1. amorphous oxide of Ga and Zn in the atomic ratio 1:1, O atom (bonded to 2 Ga and 1 Zn; 2.75 Å from the defect) at interstitial H (charge -1; as a hydroxyl; nearest metals Ga at 2.5 Å, Zn at 2.6 Å, Zn at 2.7 Å, Ga at 2.7 Å and Ga at 3.6 Å): r2SCAN (remark: not checked against measurements; a learned potential made the glass; metals trap two of the electrons; includes a lasting rearrangement of the glass; without the cell's charged background, about 0.2 eV higher per unit of positive charge; with the core hole its sign may differ) initial-state O 1s core-level shift (CLS) from the mean O binding energy in the defect-free film 0.05 eV, initial-state O 1s core-level shift (CLS) from the same atom's binding energy in the pristine structure -0.06 eV
2. amorphous oxide of In and Zn in the atomic ratio 1:1, O atom (bonded to 2 In and 2 Zn; 2.87 Å from the defect) at an O vacancy (charge +2; the missing O was bonded to 2 In and 2 Zn; nearest metals Zn at 2.1 Å, Zn at 2.2 Å, In at 2.3 Å, In at 2.8 Å and In at 3.3 Å): r2SCAN (remark: not checked against measurements; a learned potential made the glass; without the cell's charged background, about 0.2 eV higher per unit of positive charge; with the core hole its sign may differ) initial-state O 1s core-level shift (CLS) from the mean O binding energy in the defect-free film 0.28 eV, initial-state O 1s core-level shift (CLS) from the same atom's binding energy in the pristine structure 0.48 eV